Simulation summary

Task: estimate the DFT (r2SCAN) result for Ga_Sb (site 3 of 3) in lanthanum iridium silver antimonide La₂Ir₃AgSb₄ in C222 (site fraction 1/12).
Answer: a-axis lattice constant 6.584 Å, lattice parameter b 6.564 Å, lattice parameter c 10.34 Å, average bond length at the dopant site (5 nearest neighbors) 2.548 Å and volumetric strain based on volume per atom -0.970 %

Q: What does hybrid DFT (HSE06) give for the lanthanum iron silicide LaFe₂Si in R-3m?
A: The calculated bandgap is 0.0 eV.

Q: What does DFT (r2SCAN) give for a (001) slab of Au₈InSn₂ intermetallic in C2/m (12.9-Å-thick slab) (remark: doubtful: it includes the strain energy of another functional's geometry)?
A: The surface energy γ is 0.4 J/m².

Task: estimate the PET-OMAD-S (machine-learned potential) result for InGaAlTe4 in I-4.
Answer: maximum zone-centre vibrational frequency of the computational cell 326.2 cm-1